Computed values

Q: What does r2SCAN+rVV10 give for the reaction O-H* + Hf(OtBu)4 → O-Hf(OtBu)3* + tBuOH (Hf(OtBu)4 = tetrakis(tert-butoxo)hafnium) at a full inhibitor layer of acetic acid (bound by AcOH + OH* → C2H3O2* + H2O; 3.4 per nm²) on amorphous SiO₂ with 4.1 OH per 100 Å² of surface (1.45 nm² supercell) (remark: not checked against measurements; an unconfirmed saddle; one patch of a glass that a learned potential made; the slab has a lower form)?
A: The transition-state energy (relative to the separated reactants) is -0.45 eV and the activation barrier (from the adsorbed state) is 0.77 eV.